DFT results

SrCaAu₂P₂ (space group Imm2) by MS-B86bl -> energy relative to the composition-weighted average of SrAuP and CaAuP in their P63/mmc forms 8.598 meV/atom